Computed values

Calculations on HfAg3 [Pm-3m] with PBEsol yield a D(E) averaged from about 0.2 eV below to about 0.2 eV above E_F of 1.175 states/eV per atom and an average electron speed at the Fermi level of 3.276 10⁵ m/s.
With r2SCAN, we obtain for AlCu4Li [C2/m, no. 12] a D(E) averaged from about 0.2 eV below to about 0.2 eV above E_F of 0.279 states/eV per atom.
Calculations on Al2Co2Sn [P-3m1, no. 164] with r2SCAN-L yield a D(E) averaged from about 0.2 eV below to about 0.2 eV above E_F of 0.707 states/eV per atom.
With r2SCAN+SOC, we obtain for C2CuV5 [Immm, no. 71] (on the lattice of V5AuC2) a D(E) averaged from about 0.2 eV below to about 0.2 eV above E_F of 0.636 states/eV per atom.
Calculations on CSiTi2 MAX phase with vdW-DF3-opt1 (remark: doubtful) yield a D(E) averaged from about 0.2 eV below to about 0.2 eV above E_F of 0.373 states/eV per atom.
With r2SCAN, we obtain for molybdenum disulphide [R-3m, no. 166] a D(E) averaged from about 0.2 eV below to about 0.2 eV above E_F of 0.451 states/eV per atom and an average electron speed at the Fermi level of 3.560 10⁵ m/s.
Calculations on MoSSc2 [R-3m, no. 166] with MGGAC yield a D(E) averaged from about 0.2 eV below to about 0.2 eV above E_F of 0.645 states/eV per atom, an average electron speed at the Fermi level of 2.631 10⁵ m/s, a spin polarization near E_F of -5.08 % and a maximum spin magnetic moment on a single atom of 0.798 μ_B.
Calculations on AuMo3 [Pm-3n, no. 223] with AM05 yield a D(E) averaged from about 0.2 eV below to about 0.2 eV above E_F of 0.741 states/eV per atom.
With HSE06, we obtain for Ga2Ir2La [I4/mmm, no. 139] a D(E) averaged from about 0.2 eV below to about 0.2 eV above E_F of 0.365 states/eV per atom, a modulus of rigidity (Hill average) of 65.91 GPa, an E_Hill of 168.4 GPa, a C11 of 226.6 GPa, a C12 of 92.49 GPa and a C13 of 79.20 GPa.
Calculations on AsHfPTi [P63mc, no. 186] with revTPSS yield a D(E) averaged from about 0.2 eV below to about 0.2 eV above E_F of 0.280 states/eV per atom.
With HSE06, we obtain for Mo2NbTa [Pmmm, no. 47] (-2% biaxial strain in the (010) plane) a D(E) averaged from about 0.2 eV below to about 0.2 eV above E_F of 0.590 states/eV per atom, an average electron speed at the Fermi level of 7.336 10⁵ m/s, a strain energy per atom of 12.15 meV per atom and an average in-plane stress (σ_xx + σ_yy)/2 (tensile > 0) of -6.499 GPa.
Calculations on Ca3Hg2As4 [C2/m] (on the lattice of Ca3Zn2As4) with r2SCAN+SOC yield a D(E) averaged from about 0.2 eV below to about 0.2 eV above E_F of 0.117 states/eV per atom.